r2SCAN+rVV10 predicts that C8H20Br2N2 (space group No. 14) has an average electron effective mass of 1.20 m₀.

r2SCAN+rVV10 gives Zn2SrCs2S4 (space group No. 12) an n-type DOS effective mass of 0.33 m₀, a conduction band effective density of states N_c at 300 K of 4.7e+18 cm^-3, an energy of the next conduction band above the lowest one of 0.26 eV, a valence-band hole effective mass of 1.4 m₀, a hole DOS mass m_dh of 4.1 m₀ and a valence band effective density of states N_v at 300 K of 2.1e+20 cm^-3.

r2SCAN+rVV10 gives AgCs2I3 (space group No. 62) a distance between the nearest silver and iodine atoms of 2.84 Å and a distance between the nearest cesium and iodine atoms of 3.79 Å.

r2SCAN+rVV10 predicts that C7H5CuN6S (space group No. 14) has a C11 of 51.8 GPa, a C12 of 28.1 GPa, a C13 of 20.3 GPa, a C22 of 51.4 GPa, a C23 of 20.0 GPa and a C33 of 18.7 GPa.

r²SCAN predicts that ZnFr2F5 (space group No. 123) has a magnetic moment of 0.00 μB per atom.

r²SCAN gives ZnTi (space group No. 123) an average QTAIM atomic volume of Ti of 12.2 Å^3 and an average QTAIM atomic volume of Zn of 18.5 Å^3.

r²SCAN gives RhTa8 (space group No. 139) a distance between the nearest tantalum and rhodium atoms of 2.81 Å and a d_NN(Ta–Ta) of 2.82 Å.

r²SCAN gives Cu2TaHfSi4 (space group No. 99) a plasma energy ħω_p of 3.26 eV, an rms electron group velocity at E_F of 6.09 ×10⁵ m/s, a ρ_0λ product of 29.5 ×10⁻¹⁶ Ω m², a min. plasma freq. of 1.59 eV, a largest intraband plasma frequency of 3.83 eV and a ρλ product along the best axis of 21.7 ×10⁻¹⁶ Ω m².